formula  space group  case  functional  result
orthorhombic InRu2P  Cmcm  on the lattice of MgRu2P  OFR2  electronic density of states near the Fermi level (within about 0.2 eV) 0.682 states/eV per atom
monoclinic Ag5Cu3  P2/m  -  HSE03  electronic density of states near the Fermi level (within about 0.2 eV) 0.235 states/eV per atom
orthorhombic MgTiAg4  Cmmm  -1.5% uniaxial strain along [100]  SCAN+rVV10  electronic density of states near the Fermi level (within about 0.2 eV) 0.404 states/eV per atom
MgScAg2  P4/mmm  on the lattice of MgYAg2  r2SCAN  electronic density of states near the Fermi level (within about 0.2 eV) 0.586 states/eV per atom; avg. Fermi velocity vF 5.627 10⁵ m/s; isotropic shear modulus μ (Hill approximation) 23.64 GPa; polycrystalline Young's modulus (Hill) 60.06 GPa; c11 60.46 GPa; c12 34.08 GPa